Simulation summary

| Crystal | Symmetry | System | Method | Remark | Result |
|---|---|---|---|---|---|
| YPd5Sn | P4/mmm | - | HSE06 hybrid DFT | - | elastic modulus C33 175.9 GPa; elastic modulus C44 65.31 GPa; Voigt-Reuss-Hill Poisson ratio ν_VRH 0.335 |
| Sn2Ge5Se2Te5 | Cm | S substituting for Se (next to 6 Ge), 1 in 6 | HSE06 hybrid DFT | doubtful: it includes the strain energy of another functional's geometry | substitution energy 0.13 eV |